* bond-breaking step MoCl5* → MoCl4* + chlorine adatom on molybdenum (110) with a preadsorbed NH density of 5.3 nm⁻², 1.12 nm² cell: r2SCAN+rVV10//rev-vdW-DF2 (remark: the same calculation in rev-vdW-DF2 missed its lab check on clean surfaces' barriers; the layer rearranges into a higher form than its reference, and a lower one may exist; an adsorbed state may be short-lived; it may split as it lands; further bonds break past the saddle) energy barrier for the surface reaction from the adsorbed initial state 0.07 eV
* surface reaction Ru(CH2CHCHCH2)_ads → Ru(CH2CHCHCH)_ads + H_ads on single-crystal Ru(10-15): rev-vdW-DF2 (remark: this method missed its lab check) energy barrier for the surface reaction from the adsorbed initial state 0.58 eV
* H transfer from adsorbed CHNH2 to the Mo/Si-terminated tetragonal MoSi2(110) surface to give CHNH* and H*: rev-vdW-DF2 (remark: this method missed its lab check) energy barrier for the surface reaction from the adsorbed initial state 0.94 eV
* dissociation of adsorbed Si2H6 into adsorbed SiH3SiH2 and H on Cl-precovered Rh(111) (6.0 Cl atoms per nm²), 1.01 nm² cell: r2SCAN+rVV10//rev-vdW-DF2 (remark: the same calculation in rev-vdW-DF2 missed its lab check on clean surfaces' barriers; it may split as it lands; the saddle has no imaginary mode on a rigid slab; the saddle is mainly another motion than the bond's breaking; the slab's lower magnetic state isn't used) energy barrier for the surface reaction from the adsorbed initial state 0.01 eV
* H atom transfer from adsorbed CH3NH to the Si-terminated C54-TiSi2(111) surface, leaving CH2NH*: RPBE//rev-vdW-DF2 energy barrier for the surface reaction from the adsorbed initial state 1.47 eV
* AlH(CH3)2(ads) → Al(CH3)2(ads) + H(ads) on CoAl(110) with mixed Al/Co termination: r2SCAN+rVV10//rev-vdW-DF2 (remark: the same calculation in rev-vdW-DF2 missed its lab check; it probably has a faster way to split; the slab's lower magnetic state isn't used) energy barrier for the surface reaction from the adsorbed initial state 0.04 eV, E_TS relative to the gas-phase reactant -2.82 eV
* IrF3* ⟶ IrF2* + F* at the Si-terminated (011) facet of IrSi (lattice constants b < a < c): optB88-vdW//rev-vdW-DF2 (remark: the same calculation in rev-vdW-DF2 missed its lab check; further bonds break past the saddle) energy barrier for the surface reaction from the adsorbed initial state 0.12 eV
* reaction HCl* → Cl* + H* on Al-terminated θ-CuAl2(001) precovered with 9.6 Cl per nm², 1.46 nm² cell: rev-vdW-DF2 (remark: this method missed its lab check on clean surfaces' barriers; the surface itself rearranges; the layer has a lower arrangement that the search missed; may include a further rebuilding of the surface) energy barrier for the surface reaction from the adsorbed initial state 0.63 eV
* transfer of one acetylacetonate ligand from adsorbed Ir(acac)3 to the Ir(211) surface to leave adsorbed Ir(acac)2, acac: acetylacetonate: optB88-vdW//rev-vdW-DF2 (remark: the same calculation in rev-vdW-DF2 missed its lab check; DFT didn't follow the whole path) energy barrier for the surface reaction from the adsorbed initial state 1.21 eV, E_TS relative to the gas-phase reactant -2.12 eV
* SiCl2F* → SiCl2* + F* on the Si-terminated Mo3Si(110) surface: r2SCAN+rVV10//rev-vdW-DF2 (remark: the same calculation in rev-vdW-DF2 missed its lab check) energy barrier for the surface reaction from the adsorbed initial state 0.73 eV
* the reaction CH3C* → CH3* + C* on Si-terminated TaSi2(10-12): optB88-vdW//rev-vdW-DF2 (remark: the same calculation in rev-vdW-DF2 missed its lab check; the surface itself rearranges) energy barrier for the surface reaction from the adsorbed initial state 2.01 eV
* dissociation of adsorbed Al(CH3CH(CH2)CH3)Cl2 into adsorbed Al(CH3CH(CH2)CH3)Cl and Cl on Al/Ir-terminated IrAl(110): r2SCAN+rVV10//rev-vdW-DF2 (remark: the same calculation in rev-vdW-DF2 missed its lab check; the saddle has no imaginary mode on a rigid slab) energy barrier for the surface reaction from the adsorbed initial state 0.21 eV, E_TS relative to the gas-phase reactant -2.19 eV